Lu-doped 180° (010) domain wall (Lu on the Hf site) in the polar orthorhombic Pca2_1 phase of Hf0.5Zr0.5O2, for a defect in the -1 charge state at (0, 0, 0) of the nonpolar parent cell, one per 53 Å² of wall, cation layers alternating along c, tetragonal distortion inverted, polar layers in registry, Pbca-like wall advancing as O moves through the cation plane | PBEsol on r2SCAN+rVV10 geometries (remark: not checked against measurements) | ΔE‡ for motion of the undefected domain wall, same area of wall: 0.729 eV
wurtzite ZnO with Zr replacing Zn at the 180° domain wall on (21-30), kinked IDB*, kink spacing 2½ cells, migrating by kink motion, charge state +2, one defect per 89 Å² of wall | LDA on r2SCAN+rVV10 geometries (remark: not checked against measurements) | ΔE‡ for motion of the undefected domain wall, same area of wall: 0.524 eV
Mg in place of Ti at the 180° domain wall on (100) in tetragonal BaTiO3, with a and b clamped to SrTiO3, charge -2, defect at (0.5, 0.5, 0.5) of the non-polar parent's cell, one defect per 65 Å² of wall, wall moving held flat | HSE06 on r2SCAN+rVV10 geometries (remark: not checked against measurements; may not be converged with the cell's length) | ΔE‡ for motion of the undefected domain wall, same area of wall: 0.435 eV